r2SCAN+rVV10 run on rhombohedral CaZnAsI (space group No. 166) finished: ab-plane hole mass = 0.48 m_0, hole eff. mass (c direction) = 38 m_0
r2SCAN+rVV10 run on triclinic AlSn4Se6 (space group No. 1) finished: effective hole mass at 8 degrees from the direction perpendicular to the a–c plane = 0.25 m_0, hole effective mass mh* at 12° from [100] = 1.3 m_0, effective mass of holes at 8° to the c-axis = 2.3 m_0
r2SCAN+rVV10 run on trigonal Rb3Li2NpCl9 (space group No. 164) finished: ab-plane hole mass = 8.4 m_0, hole eff. mass (c direction) = 23 m_0
r2SCAN meta-GGA run on SrNb2V2O11 (space group R-3m) finished: ab-plane hole mass = 1.5 m_0
r2SCAN+U+rVV10 run on tetragonal MnSn2Cl6 (space group No. 136) finished: ab-plane hole mass = 3.3 m_0, hole eff. mass (c direction) = 1.0 m_0
r2SCAN+U run on orthorhombic BaSr7Mn2Ti6O24 (space group No. 38) finished: m*h,a = 1.6 m_0, hole eff. mass (c direction) = 2.1 m_0, b-axis hole effective mass = 2.2 m_0
r2SCAN+U run on rhombohedral CoSn(BO3)2 (space group No. 148) finished: ab-plane hole mass = 5.1 m_0, hole eff. mass (c direction) = 35 m_0
r2SCAN+rVV10 run on monoclinic C14H19NO4S (space group No. 4) finished: m*h,a = 4.0 m_0, b-axis hole effective mass = 16 m_0